First-principles data

| Compound | System | Functional | Remark | Result |
|---|---|---|---|---|
| parallel bilayer of MoSe2 with its upper layer shifted 1/6 of the cell's long diagonal from AbA AbA stacking | under a vertical pressure of 2 GPa, sites lettered from the bottom, anions in capitals, AbA BcB is at 1/3 | r²SCAN+rVV10 | not checked against measurements | ΔE (ΔH under pressure) vs. AbA BcB stacking 85.01 meV per unit cell; interlayer spacing d (between the facing atomic planes) 3.363 Å; electrostatic potential jump from the vacuum below to the vacuum above -14.1 mV |
| Ru(dmpd)2 adsorbed on Ru(10-15) | dmpd: 2,4-dimethylpentadienyl | optB88-vdW//rev-vdW-DF2 | the same calculation in rev-vdW-DF2 missed its lab check; some starts fell apart, so it may be short-lived | adsorption energy ΔE_ads (exothermic negative) -4.43 eV; formation energy with Ru(s), CH4(g) and H2(g) as reference states 9.52 eV |
| gas-phase reaction [Hf(OH)4]2 → 2 Hf(OH)4 | - | a collision-limit estimate on PBE0-D3(BJ) | not checked against measurements | log10 of an upper bound on the high-pressure rate constant in s⁻¹ at 200 °C 6.4; log10 of an upper bound on the high-pressure rate constant in s⁻¹ at 300 °C 9.0; log10 of an upper bound on the high-pressure rate constant in s⁻¹ at 400 °C 10.9 |
| RhCp(CO) adsorbed on Rh(111) | - | rev-vdW-DF2 | this method missed its lab check | formation energy ΔEf with respect to solid rhodium and gaseous CH4, H2O and H2 5.73 eV |
| β-Si3N4(0001) surface with 6.0 NH2 and 6.0 NH groups per nm² | F atom (bonded to Hf; accepting an H bond from N; one of 2 alike) of intact adsorbed HfF4, adsorbed at an areal density of 0.67/nm² | PBEsol ΔSCF on r²SCAN+rVV10 geometries | its lab check passed, but had no case like this | F 1s core-electron binding energy (CEBE) from the adsorbate-free substrate's vacuum level on a scale anchored to one measured line 688.80 eV |
| gaseous BCl2(OtBu) | name: (tert-butoxy)dichloroborane | PBE0-D3(BJ)//ωB97X-D3(BJ) | not checked against measurements; the ion is at best metastable; a dipole-bound anion wouldn't show in this basis | EA_adiab -0.20 eV |
| amorphous In-Ga-Zn oxide (In:Ga:Zn = 2:3:1) | In atom (bonded to 5 O; to 6 O without the defect; 2.67 Å from the defect) at an O vacancy (charge +2; the missing O was bonded to 1 In, 2 Ga and 1 Zn; nearest metals Ga at 1.9 Å, Ga at 2.2 Å, Zn at 2.3 Å, In at 2.7 Å and Ga at 3.0 Å) | LAK on r²SCAN geometries | such values missed their lab check, which had only other elements; a learned potential made the glass | quadrupole coupling constant C_Q of ¹¹⁵In -140 MHz |
| non-crystalline InGaZnO4 | O atom (bonded to 3 In and 1 Ga; 3.56 Å from the defect) at an O vacancy holding one H (charge -1; as H on metal; the missing O was bonded to 1 In, 1 Ga and 1 Zn; nearest metals In at 1.5 Å, Ga at 1.6 Å, Ga at 2.6 Å, Ga at 3.5 Å and Ga at 3.6 Å) | r²SCAN | such values missed their lab check; a learned potential made the glass; the structure isn't a minimum in HSE06; metals trap two of the electrons, and in HSE06 such forms are almost never as stable as charge +1 | ¹⁷O C_Q -2.30 MHz; asymmetry parameter η of the electric field gradient tensor 0.85 |
| Cl on Zr's site in free-standing monolayer ZrNCl (β) | - | HSE06 | the same atoms are lower as another defect; an unsure charge correction; such values missed their lab check | (1+/2+) charge transition level above the VBM 0.36 eV; (1+/2+) charge transition level below the CBM 2.53 eV; (+2/+1) charge transition level relative to the vacuum level -7.07 eV |
| β-ZrF4(100) slab | reaction Zr(HCOO)* + 3 F* → Zr vacancy + ZrF3(HCOO)(g) at a top Zr atom (originally bonded to 6 F), cell area 1.54 nm² | RPBE//r²SCAN+rVV10 | not checked against measurements | ΔE_des of the etch product 0.79 eV |
| Si | interstitial C adjacent to Ga at a substitutional site (C_i–Ga_Si), charge 0, spin 1/2, about C2v symmetry, nucleus: Si with 1 C at 1.82 Å and 3 Si at 2.33 to 2.46 Å, 1.82 Å from the atom with the most spin, mean of 2 alike | PBEsol on HSE06 geometries | - | site spin magnetisation (Voronoi-cell integration) 0.022 electrons |
| the gas-phase dissociative electron attachment e⁻ + hfac → CF3C(O)CHCO + CF3⁻ | parent molecule: the neutral radical of the hexafluoroacetylacetonato ligand | ωB97M-V//ωB97X-D3(BJ) | not checked against measurements | 0 K thermochemical threshold energy -0.84 eV |
| bilayer of WSSe (S-W-Se from the bottom) on MoSSe (Se-Mo-S from the bottom) in AbA AbA stacking | stacking written from the bottom layer up, anion sites capitalized, lattice mismatch fully accommodated by strain | optB86b-vdW | not checked against measurements; sensitive to the choice of valence shells | energy difference ΔE with respect to the AbA BcB stacking order 73.44 meV per unit cell; interlayer spacing d (between the facing atomic planes) 3.632 Å |
| HiPr-amd adsorbed on Ni/Si-terminated NiSi(111) | HiPr-amd: N,N'-diisopropylacetamidine | rev-vdW-DF2 | this method missed its lab check on binding energies | Gibbs adsorption energy within the harmonic approximation at 200 °C and 10 Pa -0.68 eV; Gibbs adsorption energy within the harmonic approximation at 300 °C and 10 Pa -0.34 eV; Gibbs adsorption energy within the harmonic approximation at 400 °C and 10 Pa -0.01 eV |
| amorphous SiO2 with 4.1 OH/nm² | reaction O-H* + Hf(NMe2)4 → O-Hf(NMe2)3* + HNMe2 (Hf(NMe2)4 = tetrakis(dimethylamido)hafnium) at a full inhibitor layer of butanoic acid (bound by nPrCOOH + OH* → C4H7O2* + H2O; 3.4 per nm²), less one molecule per cell,, 1.45 nm² surface unit cell, gas-phase pressure of 10 Pa | transition-state theory on ωB97M-V//r²SCAN+rVV10 | not checked against measurements; from a constrained structure, not a true saddle; one patch of a glass that a learned potential made; the slab has a lower form; the true top may be higher; with estimated vibrations | log10 of the forward rate constant from the adsorbed state (s⁻¹) at 250 °C 11.9 |
| surface reaction Ti(C6H6)(NH3)_ads → Ti(C6H6)_ads + NH3_ads at the N/Ti-terminated (100) surface of TiN | - | harmonic transition-state theory on optB88-vdW//rev-vdW-DF2 | the same calculation in rev-vdW-DF2 missed its lab check on barriers; the saddle has no imaginary mode on a rigid slab | log10 k_fwd (s⁻¹) at 200 °C 10.1; log10 k_fwd (s⁻¹) at 300 °C 10.5; log10 k_fwd (s⁻¹) at 400 °C 10.8; log10 of the reverse rate constant in s⁻¹ at 300 °C, per site at unit coverages 10.3 |